| Formula | Case | Method | Remark | Result |
|---|---|---|---|---|
| Mn substituting for Al at the Σ3 (112)[1$\bar{1}$0] symmetric tilt grain boundary in IrAl with the CsCl structure | one solute per 0.88 nm² of boundary area | GGA-PBEsol | not checked against measurements | Rice-Wang strengthening energy per solute atom (positive = strengthening, negative = embrittling), solute in its most stable site on either fracture surface 0.58 eV |
| Cu at the coincidence interface of Ir(111) with bcc Ta(110) | one solute atom per 0.77 nm², matched at 6:5 surface cells, rotated by 19.5°, Ta strained by 0.8% and -1.3% | r²SCAN | this method missed its lab check; an idealized interface, with no sites tried inside the Ta; the conductor would break within itself first | Δ(2γ_int) per solute atom in the Rice-Wang model, solute on the Ir fracture surface (negative = embrittling) -0.17 eV; solute-induced change in work of separation, with the solute on the Ir side after fracture -0.04 J/m2 |
| Mg on the Al sublattice at the Σ5 (310)[001] symmetric tilt GB of Cu3Au-type Al$_{3}$Sc | one solute per 1.06 nm² of boundary area | RPBE | not checked against measurements | Rice-Wang strengthening energy per solute atom (positive = strengthening, negative = embrittling), solute in its most stable site on either fracture surface -0.20 eV |
| Co_Al substitution at the CSL Σ9 (221)[1$\bar{1}$0] symmetric tilt boundary in RuAl (CsCl structure) | one solute per 0.80 nm² of boundary area | r²SCAN | not checked against measurements; may not be fully relaxed; the fracture surfaces are metastable | Rice-Wang strengthening energy per solute atom (positive = strengthening, negative = embrittling), solute in its most stable site on either fracture surface 0.09 eV; areal change in separation energy caused by the solute, for the most favorable site on either fracture surface 0.02 J/m2; fracture-surface segregation energy, lowest over the sites of both surfaces, relative to substitutional solute in bulk RuAl (negative = attractive) -0.10 eV |
| Ga at the bcc Mo Σ9 (114)[1$\bar{1}$0] symmetric tilt GB | one solute per 0.84 nm² of boundary area | r²SCAN | only its sign was checked against measurements | Rice-Wang strengthening energy per solute atom (positive = strengthening, negative = embrittling), solute in its most stable site on either fracture surface -1.11 eV; areal change in separation energy caused by the solute, for the most favorable site on either fracture surface -0.21 J/m2 |
| W substituting for Ni at the Σ9 (221)[1-10] symmetric tilt grain boundary in CsCl-type NiAl | one solute atom per 0.74 nm² | r²SCAN | not checked against measurements; the cut leaves faces that lie above the crystal's plain ones | Rice-Wang strengthening energy per solute atom (positive = strengthening, negative = embrittling), solute in its most stable site on either fracture surface 0.16 eV; areal change in separation energy caused by the solute, for the most favorable site on either fracture surface 0.03 J/m2; fracture-surface segregation energy, lowest over the sites of both surfaces, relative to substitutional solute in bulk NiAl (negative = attractive) -0.63 eV |
| Sn at the coincidence-site interface formed by joining Cu(111) to Mo(110) | solute coverage 1 atom per 1.11 nm², 10:8 coincidence cell, 5.3° rotation, Mo strained 0.3% and -1.7% | RPBE | the same calculation in r2SCAN missed its lab check; an idealized interface, with no sites tried inside the Mo; the conductor would break within itself first | Δ(2γ_int) per solute atom in the Rice-Wang model, solute on the Cu fracture surface (negative = embrittling) -0.73 eV |
| As substituting for Si at the coincidence interface of Si-terminated NiSi2(111) with Ti-terminated TiN(111) | one solute atom per 0.88 nm², matched at 7:12 surface cells, rotated by 10.9°, TiN strained by -2.8% and -2.8% | RPBE | the same calculation in r2SCAN missed its lab check; an idealized interface, with no sites tried inside the TiN; the conductor would break within itself first | change in ideal work of separation per segregant atom, Rice-Wang thermodynamic model, segregant on the NiSi$_{2}$ fracture surface (negative if embrittling) -0.43 eV |
| P substituting for Si at the coincidence interface of Si-terminated CoSi2(111) with Si-terminated 3C-SiC(111) | one solute atom per 1.10 nm², matched at 9:13 surface cells, rotated by 13.9°, SiC strained by 1.5% and 1.5% | RPBE | the same calculation in r2SCAN missed its lab check; an idealized interface, with no sites tried inside the SiC; includes a transfer of charge that parted faces wouldn't have | change in ideal work of separation per segregant atom, Rice-Wang thermodynamic model, segregant on the SiC fracture surface (negative if embrittling) -0.34 eV |
| Ge on the Cu site at the (112)[1$\bar{1}$0] symmetric tilt grain boundary in θ-CuAl$_{2}$ | one solute per 0.83 nm² of boundary area | RPBE | not checked against measurements; a lower, rearranged form isn't counted; the fracture surfaces are metastable | Rice-Wang strengthening energy per solute atom (positive = strengthening, negative = embrittling), solute in its most stable site on either fracture surface -1.03 eV |
| Ag at the Rh(111)/3C-SiC(111) coincidence interface with Si-terminated SiC | one impurity atom per 0.75 nm², near-coincidence match of 4:3 surface cells, in-plane rotation 30°, misfit accommodated by straining SiC 0.7% and 0.7% | GGA-PBEsol | the same calculation in r2SCAN missed its lab check; an idealized interface, with no sites tried inside the SiC; the conductor would break within itself first | Δ(2γ_int) per solute atom in the Rice-Wang model, solute on the Rh fracture surface (negative = embrittling) -0.73 eV |
| Ga at the coincidence interface of Mo(110) with Ti-terminated TiN(111) | one solute atom per 0.98 nm², matched at 14:13 surface cells, rotated by 0.8°, TiN strained by 0.2% and -2.7% | GGA-PBEsol | the same calculation in r2SCAN missed its lab check; an idealized interface, with no sites tried inside the TiN | change in ideal work of separation per segregant atom, Rice-Wang thermodynamic model, segregant on the TiN fracture surface (negative if embrittling) 0.04 eV |
| interfacial Bi in the Cu(111)/TaN(111) coincidence cell (rocksalt TaN terminated by Ta) | one impurity atom per 0.72 nm², near-coincidence match of 13:9 surface cells, in-plane rotation 13.9°, misfit accommodated by straining TaN -2.3% and -2.3% | RPBE | the same calculation in r2SCAN missed its lab check; an idealized interface, with no sites tried inside the TaN; the partner has distorted; the conductor would break within itself first | Δ(2γ_int) per solute atom in the Rice-Wang model, solute on the Cu fracture surface (negative = embrittling) -1.73 eV |
| Pt at the (11-22)[1-100] symmetric tilt grain boundary in hcp Ru | one solute atom per 0.95 nm² | RPBE | only its sign in r2SCAN was checked against measurements | Rice-Wang strengthening energy per solute atom (positive = strengthening, negative = embrittling), solute in its most stable site on either fracture surface -0.71 eV |
| Mg at the Σ9 (114)[1-10] symmetric tilt grain boundary in fcc Ir | one solute atom per 1.25 nm² | RPBE | only its sign in r2SCAN was checked against measurements; the parted cell's thin grains changed as it relaxed | Rice-Wang strengthening energy per solute atom (positive = strengthening, negative = embrittling), solute in its most stable site on either fracture surface -0.50 eV |
| gold at the coincidence interface joining the (111) face of copper to the tantalum-terminated (0001) face of trigonal Ta$_{2}$N | one impurity atom per 0.72 nm², near-coincidence match of 13:9 surface cells, in-plane rotation 13.9°, misfit accommodated by straining Ta$_{2}$N -1.2% and -1.2% | GGA-PBEsol | the same calculation in r2SCAN missed its lab check; an idealized interface, with no sites tried inside the Ta2N; the conductor would break within itself first | change in ideal work of separation per segregant atom, Rice-Wang thermodynamic model, segregant on the Ta$_{2}$N fracture surface (negative if embrittling) -0.59 eV |
| Ti at the Σ3 (112)[1-10] symmetric tilt grain boundary in bcc W | one solute atom per 0.74 nm² | GGA-PBEsol | only its sign in r2SCAN was checked against measurements | Rice-Wang strengthening energy per solute atom (positive = strengthening, negative = embrittling), solute in its most stable site on either fracture surface -0.46 eV |
| Ti impurity at the coincidence-matched Cu(111)/bilayer-graphene heterointerface | 0.66 nm² per solute atom, 12:13 coincidence of surface unit cells, 16.1° in-plane rotation, strain in graphene of -1.5% and -1.5% | rev-vdW-DF2 | the same calculation in r2SCAN missed its lab check; an idealized interface, with no sites tried inside the graphene | Δ(2γ_int) per solute atom in the Rice-Wang model, solute on the Cu fracture surface (negative = embrittling) -0.06 eV |
| interfacial Mn replacing Cu in the CSL-matched θ-CuAl$_{2}$/TiN (001)/(001) interface with Al-terminated θ-CuAl$_{2}$ | one impurity atom per 0.72 nm², near-coincidence match of 1:4 surface cells, in-plane rotation 0°, misfit accommodated by straining TiN 0.3% and 0.3% | r²SCAN | this method missed its lab check; an idealized interface, with no sites tried inside the TiN | change in ideal work of separation per segregant atom, Rice-Wang thermodynamic model, segregant on the TiN fracture surface (negative if embrittling) 3.10 eV; ΔW$_{sep}$/A, solute on the TiN fracture surface 0.69 J/m2 |
| copper on Al sites in the RuAl(110) / Ta-terminated WC-type TaN(0001) coincidence interface | one impurity atom per 1.51 nm², near-coincidence match of 6:10 surface cells, in-plane rotation 24.7°, misfit accommodated by straining TaN 1.6% and -0.5% | r²SCAN | this method missed its lab check; an idealized interface, with no sites tried inside the TaN; the host has moments that may be an artifact; its electronic state is unsure; may not be fully relaxed; the conductor would break within itself first | change in ideal work of separation per segregant atom, Rice-Wang thermodynamic model, segregant on the TaN fracture surface (negative if embrittling) 1.27 eV; ΔW$_{sep}$/A, solute on the TaN fracture surface 0.13 J/m2 |
| C54 TiSi$_{2}$ with Sn substituted on Ti sites at the (131) twin boundary | one solute per 0.73 nm² of boundary, lattice parameters ordered a < b < c | RPBE | not checked against measurements; may depend strongly on the coverage | Rice-Wang strengthening energy per solute atom (positive = strengthening, negative = embrittling), solute in its most stable site on either fracture surface -2.91 eV |
| Mn_Si substitution at the coincidence-site-lattice interface between tetragonal MoSi$_{2}$(110) and β-Si$_{3}$N$_{4}$(0001) | one impurity atom per 0.53 nm², near-coincidence match of 3:1 surface cells, in-plane rotation 29.9°, misfit accommodated by straining Si$_{3}$N$_{4}$ 3.1% and 2.8% | r²SCAN | this method missed its lab check; an idealized interface, with no sites tried inside the Si3N4; the fracture surfaces are metastable; includes a transfer of charge that parted faces wouldn't have | change in ideal work of separation per segregant atom, Rice-Wang thermodynamic model, segregant on the Si$_{3}$N$_{4}$ fracture surface (negative if embrittling) -0.17 eV; ΔW$_{sep}$/A, solute on the Si$_{3}$N$_{4}$ fracture surface -0.05 J/m2 |
| interstitial F at the coincidence interface of B20 CoSi(001) with two sheets of graphene | 0.77 nm² per solute atom, 4:15 coincidence of surface unit cells, 15° in-plane rotation, strain in graphene of 0.8% and -3% | r²SCAN+rVV10 | the same calculation in r2SCAN missed its lab check; an idealized interface, with no sites tried inside the graphene; r2SCAN probably overstates its magnetism; may not be fully relaxed; the host has moments that may be an artifact; the interface was relaxed in a higher electronic state | change in ideal work of separation per segregant atom, Rice-Wang thermodynamic model, segregant on the CoSi fracture surface (negative if embrittling) -0.64 eV; ΔW$_{sep}$/A, solute on the CoSi fracture surface -0.13 J/m2 |
| Sn at the Σ9 (221)[1-10] symmetric tilt grain boundary in fcc Rh | one solute atom per 0.87 nm² | GGA-PBEsol | only its sign in r2SCAN was checked against measurements | Rice-Wang strengthening energy per solute atom (positive = strengthening, negative = embrittling), solute in its most stable site on either fracture surface -1.60 eV |